Simulation summary

| Crystal | Space group | Case | Functional | Remark | Seebeck coefficient α for a doping density of 1e+18/cm³ at 900 K [uV/K] | Seebeck coefficient α for a doping density of 1e+19/cm³ at 900 K [uV/K] | Seebeck coefficient α for a doping density of 1e+20/cm³ at 900 K [uV/K] | Seebeck coefficient α for a doping density of 1e+21/cm³ at 900 K [uV/K] |
|---|---|---|---|---|---|---|---|---|
| Ba2PbUO6 | Fm-3m | holes | r2SCAN+SOC | The undoped crystal's own electrons and holes change the coefficient by 10 μV/K or more up to 10¹⁸ per cm³ at 900 K, and the second set's often at heavier doping and lower temperature too. Those values hang on the gap, and on giving electrons and holes the same relaxation time. r2SCAN usually makes a gap too narrow. HSE06 gives these bands a gap of 2.46 eV | 693 | 606 | 416 | 216 |